Simulation summary

Hf2Zr3Sb3 (P63/mcm), Ti substituting for Hf, 1 in 8; r2SCAN; substitution energy: -0.19 eV
Ta5VSn2 (P-4m2), Hf_V center, sublattice concentration 1/4; PET-MAD-S 1.6 (machine-learned potential); substitution energy: -0.36 eV
Mg6YAg4 (P-6m2), Au_Mg center (4-fold site), sublattice concentration 1/18; SCAN (remark: doubtful: it includes the strain energy of another functional's geometry); substitution energy: -0.54 eV
MgLa2Ir3Ge4 (C222), Sb_Ge center (site 1 of 3), sublattice concentration 1/12; PBEsol; substitution energy: 0.49 eV